[HSE06] beta-Ga2O3 (C2/m), Sr_{Ga}, charge +1, spin 1, on the Ga site with 6 O at a mean 2.00 Å, about Cs symmetry, nucleus: O with 2 Ga at 1.89 to 2.07 Å and 1 Sr at 2.39 Å, with the most spin, mean of 2 alike (remark: a lower, rearranged state exists): principal ¹⁷O hyperfine value (smallest in size) = 3.12 MHz, principal ¹⁷O hyperfine value (middle in size) = 3.91 MHz, principal ¹⁷O hyperfine value (largest in size) = -141 MHz, core-polarization part of the isotropic ¹⁷O hyperfine coupling = 41.1 MHz